{"formula": "orthorhombic Ca5MgGa2", "sg": "Fmmm", "case": "neutral Ga(Ca) (14-fold site), supercell size: 32 atoms, reference: pure elements", "xc": "DFT (PBEsol)", "ΔEf [eV]": 0.1}
{"formula": "tetragonal VNi14Ga", "sg": "P4/mmm", "case": "neutral Vac(Ni) (site 3 of 5), supercell size: 32 atoms, reference: pure elements", "xc": "r2SCAN+rVV10", "remark": "doubtful: it includes the strain energy of another functional's geometry", "ΔEf [eV]": 1.9}
{"formula": "Hf6CuZn5", "sg": "C2/m", "case": "neutral Hf-on-Zn antisite (site 3 of 3), 24-atom cell, from the pure elements", "xc": "DFT-LDA", "remark": "doubtful: it includes the strain energy of another functional's geometry", "ΔEf [eV]": 0.7}
{"formula": "triclinic CaMg11Pd", "sg": "P-1", "case": "neutral He(i), supercell size: 26 atoms, reference: pure elements", "xc": "GAM", "remark": "doubtful: it includes the strain energy of another functional's geometry", "ΔEf [eV]": 1.6}
{"formula": "TaWS2Se2", "case": "neutral V(Se) (next to 1 Ta and 2 W) in a sheet, supercell size: 36 atoms, reference: pure elements", "xc": "r2SCAN+SOC", "remark": "doubtful: it includes the strain energy of another functional's geometry", "ΔEf [eV]": 2.7}
{"formula": "rhombohedral CaScS2", "sg": "R-3m", "case": "neutral V(Sc), supercell size: 28 atoms, reference: pure elements", "xc": "PET-OMat-S (machine-learned potential)", "ΔEf [eV]": 1.5}
{"formula": "trigonal Au2CuSn3", "sg": "P312", "case": "neutral Sn(i), supercell size: 36 atoms, reference: pure elements", "xc": "SevenNet-l3i5 (machine-learned potential)", "ΔEf [eV]": 0.6}
{"formula": "triclinic Ag3MnP2O8", "sg": "P-1", "case": "neutral V(P), supercell size: 42 atoms, reference: pure elements", "xc": "DFT (r2SCAN)", "remark": "doubtful", "ΔEf [eV]": 10.5}
{"formula": "hexagonal YAuSi", "sg": "P63/mmc", "case": "neutral Au(Si), supercell size: 24 atoms, reference: pure elements", "xc": "DFT (r2SCAN)", "ΔEf [eV]": 0.8}
{"formula": "triclinic NbMoS2Se2", "sg": "P-1", "case": "neutral V(Nb), supercell size: 24 atoms, reference: pure elements", "xc": "hybrid DFT (HSE06)", "remark": "doubtful: it includes the strain energy of another functional's geometry", "ΔEf [eV]": 5.9}
{"formula": "trigonal YScAlN3", "sg": "P3m1", "case": "neutral V(Y) (site 2 of 2), supercell size: 48 atoms, reference: pure elements", "xc": "DFT (r2SCAN)", "ΔEf [eV]": 8.4}
{"formula": "PtPd3Cu3", "sg": "R-3", "case": "neutral Pd vacancy, 28-atom cell, from the pure elements", "xc": "r2SCAN+SOC", "remark": "doubtful: it includes the strain energy of another functional's geometry", "ΔEf [eV]": 1.3}
{"formula": "tetragonal Ga2SSe2", "sg": "I41md", "case": "neutral S(Se), supercell size: 50 atoms, reference: pure elements", "xc": "r2SCAN+rVV10", "ΔEf [eV]": -0.4}
{"formula": "KAgCdS2", "sg": "P2/c", "case": "neutral Cd vacancy, 30-atom cell, from the pure elements", "xc": "r2SCAN+SOC", "remark": "doubtful: it includes the strain energy of another functional's geometry", "ΔEf [eV]": 2.9}
{"formula": "monoclinic CaMg5Se6", "sg": "C2/m", "case": "neutral V(Se) (site 1 of 2), supercell size: 36 atoms, reference: pure elements", "xc": "PET-OMAD-S (machine-learned potential)", "ΔEf [eV]": 3.9}
{"formula": "tetragonal Mg5Rh4In", "sg": "P4/mmm", "case": "neutral V(In), supercell size: 40 atoms, reference: pure elements", "xc": "BEEF-vdW", "remark": "doubtful: it includes the strain energy of another functional's geometry", "ΔEf [eV]": 0.6}
{"formula": "tetragonal Sc2Pt9Zn", "sg": "P4/mmm", "case": "neutral V(Pt) (site 2 of 4), supercell size: 24 atoms, reference: pure elements", "xc": "hybrid DFT (HSE06)", "remark": "doubtful: it includes the strain energy of another functional's geometry", "ΔEf [eV]": 1.9}
{"formula": "monoclinic CdHgZn6Te8", "sg": "Cm", "case": "neutral Cd(i), supercell size: 32 atoms, reference: pure elements", "xc": "optB88-vdW", "remark": "doubtful: it includes the strain energy of another functional's geometry", "ΔEf [eV]": 0.8}
{"formula": "orthorhombic BiGaO3", "sg": "Pnma", "case": "neutral V(Ga), supercell size: 40 atoms, reference: pure elements", "xc": "r2SCAN+SOC", "ΔEf [eV]": 6.2}
{"formula": "monoclinic Hf3Cu6Ga5", "sg": "C2/m", "case": "neutral V(Hf) (17-fold site), supercell size: 28 atoms, reference: pure elements", "xc": "BLYP", "remark": "doubtful: it includes the strain energy of another functional's geometry", "ΔEf [eV]": 1.9}
{"formula": "LaAgCdP2", "sg": "P3m1", "case": "neutral P-on-Cd antisite, 30-atom cell, from the pure elements", "xc": "DFT (PBEsol)", "ΔEf [eV]": 2.3}
{"formula": "monoclinic Ga2Al2N3As", "sg": "Cm", "case": "neutral V(Ga) (site 4 of 4), supercell size: 32 atoms, reference: pure elements", "xc": "r2SCAN+SOC", "remark": "doubtful: it includes the strain energy of another functional's geometry", "ΔEf [eV]": -0.1}
{"formula": "tetragonal CrRh2Sn", "sg": "I4/mmm", "case": "neutral V(Sn), supercell size: 32 atoms, reference: pure elements", "xc": "DFT (PBEsol)", "ΔEf [eV]": 3.8}
{"formula": "tetragonal Nb2RuIr9", "sg": "P4/mmm", "case": "neutral V(Nb), supercell size: 48 atoms, reference: pure elements", "xc": "DFT (r2SCAN)", "remark": "doubtful", "ΔEf [eV]": 3.9}